DFT results

WC run on WRu2Co (P4/mmm), cell parameters taken from TaRu2Co finished: D(E) averaged from about 0.2 eV below to about 0.2 eV above EF = 0.848 states/eV per atom, Fermi velocity averaged over the Fermi surface = 4.042 10⁵ m/s, max. atomic spin moment ms = 0.000 μ_B
DFT-PBE run on Ta3Cr3N4 (P4mm) (remark: doubtful) finished: D(E) averaged from about 0.2 eV below to about 0.2 eV above EF = 0.655 states/eV per atom
DFT-PBE run on Ni2P (Fm-3m) finished: D(E) averaged from about 0.2 eV below to about 0.2 eV above EF = 0.843 states/eV per atom, Fermi velocity averaged over the Fermi surface = 4.409 10⁵ m/s
DFT-r2SCAN run on fluorite-type TiH2 finished: D(E) averaged from about 0.2 eV below to about 0.2 eV above EF = 0.552 states/eV per atom, Fermi velocity averaged over the Fermi surface = 1.976 10⁵ m/s
DFT-PBEsol run on TaGe (F-43m) finished: D(E) averaged from about 0.2 eV below to about 0.2 eV above EF = 0.821 states/eV per atom, Fermi velocity averaged over the Fermi surface = 3.802 10⁵ m/s
r²SCAN+SOC run on AuIn3 (Pm-3n), cell parameters taken from AuTl3 finished: D(E) averaged from about 0.2 eV below to about 0.2 eV above EF = 0.391 states/eV per atom
DFT-PBEsol run on RbInPdO3 (Imm2), cell parameters taken from RbDyPdO3 (remark: doubtful) finished: D(E) averaged from about 0.2 eV below to about 0.2 eV above EF = 0.175 states/eV per atom
DFT (LDA) run on gamma TiAl, +2.4% equibiaxial strain in (100), other strain components zero finished: D(E) averaged from about 0.2 eV below to about 0.2 eV above EF = 0.899 states/eV per atom, Fermi velocity averaged over the Fermi surface = 3.745 10⁵ m/s, strain energy = 15.83 meV/atom, mean in-plane normal stress in the tension-positive convention = 6.416 GPa